Computed values

Task: estimate the DD-RSH-CAM result for Gd replacing Al (GdAl) in magnesium aluminate spinel (Fd3̄m).
Answer: r_min(Gd–O), charge state q = +1 2.12 angstrom, Gd off-site displacement, q = +1 0.04 angstrom, r_min(Gd–O), charge state q = 0 2.21 angstrom, Gd off-site displacement, q = 0 0.01 angstrom, r_min(Gd–O), charge state q = -1 2.23 angstrom and Gd off-site displacement, q = -1 0.01 angstrom

Task: estimate the DD-RSH-CAM result for Gd replacing Pb (GdPb) in orthorhombic lead zirconate (Wyckoff letter h, multiplicity 4, 8-fold coordinated by O, mean bond length 2.73 Å) (remark: this charge state isn't settled).
Answer: r_min(Gd–O), charge state q = +1 2.38 angstrom, Gd off-site displacement, q = +1 0.02 angstrom, r_min(Gd–O), charge state q = -1 2.29 angstrom and Gd off-site displacement, q = -1 0.15 angstrom

Q: What does HSE give for Gd replacing Sr (GdSr) in Aurivillius-phase strontium bismuth tantalate (Cmc2₁)?
A: The r_min(Gd–O), charge state q = +1 is 2.37 angstrom and the Gd off-site displacement, q = +1 is 0.15 angstrom.